DFT results

Fe2O9Sr3Ti (space group P4/mmm) (uniaxially strained by +1.6% along [110], zero transverse strain) was studied in TASK, where its N(E) within ~0.4 eV of EF equals 0.137 states/eV per atom, its spin polarisation in the vicinity of the Fermi level equals 32.62 % and its largest local spin magnetic moment μ_spin equals 3.633 Bohr magnetons. AuFePd2 (space group P4/mmm) (parallel (FM) spin order) was studied in GGA-PBEsol, where its N(E) within ~0.4 eV of EF equals 0.716 states/eV per atom, its spin polarisation in the vicinity of the Fermi level equals -51.09 % and its largest local spin magnetic moment μ_spin equals 2.988 Bohr magnetons. HfSnTe8Zr2 (space group P2/m) was studied in r²SCAN+D3(BJ), where its N(E) within ~0.4 eV of EF equals 0.273 states/eV per atom, its shear modulus (VRH average) equals 15.99 GPa, its Young's modulus (Voigt–Reuss–Hill average) equals 39.97 GPa and its Poisson's ratio (Hill) equals 0.250. Li7Mn5O12 (space group P2/m) (-1% biaxial strain in the (100) plane) was studied in GGA-PBEsol, where its N(E) within ~0.4 eV of EF equals 0.271 states/eV per atom, its spin polarisation in the vicinity of the Fermi level equals -97.04 %, its largest local spin magnetic moment μ_spin equals 2.166 Bohr magnetons, its E_strain equals 1.676 meV atom⁻¹ and its average in-plane stress (tensile positive) equals -3.194 GPa. Within vdW-DF-C09, Au2Rh2Y3Zn (space group Ama2) (strained +3% in shear between [100] and [001]) is found to have a N(E) within ~0.4 eV of EF of 0.594 states/eV per atom. Fe4HfZr (space group P-3m1) was studied in LDA, where its N(E) within ~0.4 eV of EF equals 1.113 states/eV per atom, its spin polarisation in the vicinity of the Fermi level equals -11.31 % and its largest local spin magnetic moment μ_spin equals 1.681 Bohr magnetons. Within rev-vdW-DF2, Se8TaW3 (space group Imm2) (uniaxially strained by +1.5% along [100], zero transverse strain) is found to have a N(E) within ~0.4 eV of EF of 0.302 states/eV per atom, an E_strain of 2.408 meV atom⁻¹ and a σ (uniaxial, tension positive) of 2.567 GPa. Within OFR2, Fe6IrRhTi8 (space group I4/mmm) is found to have a N(E) within ~0.4 eV of EF of 0.611 states/eV per atom, a spin polarisation in the vicinity of the Fermi level of 42.19 % and a largest local spin magnetic moment μ_spin of 0.884 Bohr magnetons. Cu3AsSeS3 (space group Cm) was studied in LDA, where its N(E) within ~0.4 eV of EF equals 0.274 states/eV per atom. Hf7Rh6 (space group R-3m) was studied in MS-B86bl, where its N(E) within ~0.4 eV of EF equals 0.786 states/eV per atom. CoZr4N5 (space group I4/m) (spins alternating (101) planes) was studied in r²SCAN+rVV10, where its N(E) within ~0.4 eV of EF equals 0.273 states/eV per atom and its largest local spin magnetic moment μ_spin equals 2.081 Bohr magnetons. In2Pt3 (space group P6_3/mmc) (strained +1.8% in shear between [0001] and [11-20]) was studied in r²SCAN, where its N(E) within ~0.4 eV of EF equals 0.209 states/eV per atom, its E_strain equals 0.821 meV atom⁻¹ and its shear stress τ equals 0.777 GPa.